Simulation summary

- the gas-phase reaction WCl4(OH)2 → WCl3(OH)2 + Cl: a collision-limit estimate on r2SCAN-D4//PBE0-D3(BJ) (remark: not checked against measurements) log10 of an upper bound on the high-pressure rate constant in s⁻¹ (200 °C) -10.7, log10 of an upper bound on the high-pressure rate constant in s⁻¹ (300 °C) -5.8, log10 of an upper bound on the high-pressure rate constant in s⁻¹ (400 °C) -2.3
- gas-phase reaction Ga(acac)3 → Ga(acac)2 + acac, acac: acetylacetonato: a collision-limit estimate on ωB97M(2)//PBE0-D3(BJ) (remark: not checked against measurements; the program warned about an electronic state) log10 of an upper bound on the high-pressure rate constant in s⁻¹ (200 °C) -27.2, log10 of an upper bound on the high-pressure rate constant in s⁻¹ (300 °C) -18.7, log10 of an upper bound on the high-pressure rate constant in s⁻¹ (400 °C) -12.8
- gas-phase reaction GaCl3(NMe3) → GaCl3 + NMe3: a collision-limit estimate on CCSD(T)//PBE0-D3(BJ) (remark: not checked against measurements) log10 of an upper bound on the high-pressure rate constant in s⁻¹ (200 °C) 0.4, log10 of an upper bound on the high-pressure rate constant in s⁻¹ (300 °C) 3.6, log10 of an upper bound on the high-pressure rate constant in s⁻¹ (400 °C) 5.8
- gas-phase reaction Ru(iPr-amd)3 → Ru(iPr-amd)2 + iPr-amd, iPr-amd: N,N'-diisopropylacetamidinato: a collision-limit estimate on ωB97M-V//PBE0-D3(BJ) (remark: not checked against measurements) log10 of an upper bound on the high-pressure rate constant in s⁻¹ (200 °C) -10.9, log10 of an upper bound on the high-pressure rate constant in s⁻¹ (300 °C) -5.0, log10 of an upper bound on the high-pressure rate constant in s⁻¹ (400 °C) -0.9
- gas-phase reaction TaCpCl4 → TaCl4 + Cp: a collision-limit estimate on ωB97M-V//PBE0-D3(BJ) (remark: not checked against measurements) log10 of an upper bound on the high-pressure rate constant in s⁻¹ (200 °C) -8.5, log10 of an upper bound on the high-pressure rate constant in s⁻¹ (300 °C) -3.3, log10 of an upper bound on the high-pressure rate constant in s⁻¹ (400 °C) 0.3
- the gas-phase reaction HfCl3(OSiMe3) → HfCl3 + OSiMe3: a collision-limit estimate on PBE0-D3(BJ) (remark: not checked against measurements) log10 of an upper bound on the high-pressure rate constant in s⁻¹ (200 °C) -43.9, log10 of an upper bound on the high-pressure rate constant in s⁻¹ (300 °C) -32.8, log10 of an upper bound on the high-pressure rate constant in s⁻¹ (400 °C) -25.1
- gas-phase reaction GaCl2(OMe) → GaCl2 + OMe: a collision-limit estimate on ωB97M(2)//PBE0-D3(BJ) (remark: not checked against measurements) log10 of an upper bound on the high-pressure rate constant in s⁻¹ (200 °C) -21.4, log10 of an upper bound on the high-pressure rate constant in s⁻¹ (300 °C) -14.5, log10 of an upper bound on the high-pressure rate constant in s⁻¹ (400 °C) -9.6
- gas-phase reaction TeMe(SiMe3) → TeMe + SiMe3: a collision-limit estimate on ωB97M-V//PBE0-D3(BJ) (remark: not checked against measurements; spin-orbit coupling is treated only roughly) log10 of an upper bound on the high-pressure rate constant in s⁻¹ (200 °C) -12.4, log10 of an upper bound on the high-pressure rate constant in s⁻¹ (300 °C) -7.0, log10 of an upper bound on the high-pressure rate constant in s⁻¹ (400 °C) -3.3
- the gas-phase reaction Pb(NEtMe)2 → Pb(NEtMe) + NEtMe: a collision-limit estimate on PBE0-D3(BJ) (remark: not checked against measurements) log10 of an upper bound on the high-pressure rate constant in s⁻¹ (200 °C) 0.4, log10 of an upper bound on the high-pressure rate constant in s⁻¹ (300 °C) 3.8, log10 of an upper bound on the high-pressure rate constant in s⁻¹ (400 °C) 6.2
- gas-phase reaction Zn(NH2)(NMe2) → Zn(NMe2) + NH2: a collision-limit estimate on CCSD(T)//PBE0-D3(BJ) (remark: not checked against measurements) log10 of an upper bound on the high-pressure rate constant in s⁻¹ (200 °C) -22.2, log10 of an upper bound on the high-pressure rate constant in s⁻¹ (300 °C) -15.2, log10 of an upper bound on the high-pressure rate constant in s⁻¹ (400 °C) -10.2
- gas-phase reaction VCl3Br → VCl3 + Br: a collision-limit estimate on ωB97M(2)//PBE0-D3(BJ) (remark: not checked against measurements) log10 of an upper bound on the high-pressure rate constant in s⁻¹ (200 °C) -11.9, log10 of an upper bound on the high-pressure rate constant in s⁻¹ (300 °C) -7.0, log10 of an upper bound on the high-pressure rate constant in s⁻¹ (400 °C) -3.5
- the gas-phase reaction AsMe2I → AsMe2 + I: a collision-limit estimate on r2SCAN-D4//PBE0-D3(BJ) (remark: not checked against measurements) log10 of an upper bound on the high-pressure rate constant in s⁻¹ (200 °C) -7.6, log10 of an upper bound on the high-pressure rate constant in s⁻¹ (300 °C) -3.5, log10 of an upper bound on the high-pressure rate constant in s⁻¹ (400 °C) -0.6
- gas-phase reaction Ti(MeCp)(OMe)3 → Ti(MeCp)(OMe)2 + OMe: a collision-limit estimate on r2SCAN-D4//PBE0-D3(BJ) (remark: not checked against measurements) log10 of an upper bound on the high-pressure rate constant in s⁻¹ (200 °C) -20.0, log10 of an upper bound on the high-pressure rate constant in s⁻¹ (300 °C) -13.1, log10 of an upper bound on the high-pressure rate constant in s⁻¹ (400 °C) -8.2
- the gas-phase reaction Pt(iPr-amd)2 → Pt(iPr-amd) + iPr-amd, iPr-amd: N,N'-diisopropylacetamidinato: a collision-limit estimate on r2SCAN-D4//PBE0-D3(BJ) (remark: not checked against measurements) log10 of an upper bound on the high-pressure rate constant in s⁻¹ (200 °C) -24.8, log10 of an upper bound on the high-pressure rate constant in s⁻¹ (300 °C) -16.6, log10 of an upper bound on the high-pressure rate constant in s⁻¹ (400 °C) -10.8
- gas-phase reaction Zr(CF3)(OMe)3 → Zr(CF3)(OMe)2 + OMe: a collision-limit estimate on CCSD(T)//PBE0-D3(BJ) (remark: not checked against measurements; a species has a lower, rearranged form) log10 of an upper bound on the high-pressure rate constant in s⁻¹ (200 °C) -34.2, log10 of an upper bound on the high-pressure rate constant in s⁻¹ (300 °C) -24.8, log10 of an upper bound on the high-pressure rate constant in s⁻¹ (400 °C) -18.2
- gas-phase reaction SnCpMe3 → SnCpMe2 + Me: a collision-limit estimate on PBE0-D3(BJ) (remark: not checked against measurements) log10 of an upper bound on the high-pressure rate constant in s⁻¹ (200 °C) -12.2, log10 of an upper bound on the high-pressure rate constant in s⁻¹ (300 °C) -6.8, log10 of an upper bound on the high-pressure rate constant in s⁻¹ (400 °C) -3.1
- the gas-phase reaction AlHF2 → AlHF + F: a collision-limit estimate on CCSD(T)//PBE0-D3(BJ) (remark: not checked against measurements) log10 of an upper bound on the high-pressure rate constant in s⁻¹ (200 °C) -55.7, log10 of an upper bound on the high-pressure rate constant in s⁻¹ (300 °C) -43.0, log10 of an upper bound on the high-pressure rate constant in s⁻¹ (400 °C) -34.0
- the gas-phase reaction [Ga(NHMe)3]2 → 2 Ga(NHMe)3: a collision-limit estimate on ωB97M-V//PBE0-D3(BJ) (remark: not checked against measurements) log10 of an upper bound on the high-pressure rate constant in s⁻¹ (200 °C) 2.6, log10 of an upper bound on the high-pressure rate constant in s⁻¹ (300 °C) 5.7, log10 of an upper bound on the high-pressure rate constant in s⁻¹ (400 °C) 7.8
- the gas-phase reaction Zr(vinyl)(OMe)3 → Zr(OMe)3 + vinyl: a collision-limit estimate on ωB97M(2)//PBE0-D3(BJ) (remark: not checked against measurements) log10 of an upper bound on the high-pressure rate constant in s⁻¹ (200 °C) -17.4, log10 of an upper bound on the high-pressure rate constant in s⁻¹ (300 °C) -10.9, log10 of an upper bound on the high-pressure rate constant in s⁻¹ (400 °C) -6.4
- the gas-phase reaction [Be(OtBu)2]2 → 2 Be(OtBu)2: a collision-limit estimate on ωB97M(2)//PBE0-D3(BJ) (remark: not checked against measurements) log10 of an upper bound on the high-pressure rate constant in s⁻¹ (200 °C) -2.6, log10 of an upper bound on the high-pressure rate constant in s⁻¹ (300 °C) 1.7, log10 of an upper bound on the high-pressure rate constant in s⁻¹ (400 °C) 4.7
- gas-phase reaction CdBr2 → CdBr + Br: a collision-limit estimate on ωB97M(2)//PBE0-D3(BJ) (remark: not checked against measurements) log10 of an upper bound on the high-pressure rate constant in s⁻¹ (200 °C) -20.0, log10 of an upper bound on the high-pressure rate constant in s⁻¹ (300 °C) -13.5, log10 of an upper bound on the high-pressure rate constant in s⁻¹ (400 °C) -8.9
- gas-phase reaction SiCl2(OH2) → SiCl2 + H2O: a collision-limit estimate on ωB97M(2)//PBE0-D3(BJ) (remark: not checked against measurements; at the collision or kT/h limit) log10 of an upper bound on the high-pressure rate constant in s⁻¹ (400 °C) 13.1
- the gas-phase reaction WF → W + F: a collision-limit estimate on r2SCAN-D4//PBE0-D3(BJ) (remark: not checked against measurements; a ground state's spin is unsure) log10 of an upper bound on the high-pressure rate constant in s⁻¹ (200 °C) -42.6, log10 of an upper bound on the high-pressure rate constant in s⁻¹ (300 °C) -32.6, log10 of an upper bound on the high-pressure rate constant in s⁻¹ (400 °C) -25.5
- gas-phase reaction ZnMePh → ZnMe + Ph: a collision-limit estimate on r2SCAN-D4//PBE0-D3(BJ) (remark: not checked against measurements) log10 of an upper bound on the high-pressure rate constant in s⁻¹ (200 °C) -16.7, log10 of an upper bound on the high-pressure rate constant in s⁻¹ (300 °C) -10.5, log10 of an upper bound on the high-pressure rate constant in s⁻¹ (400 °C) -6.1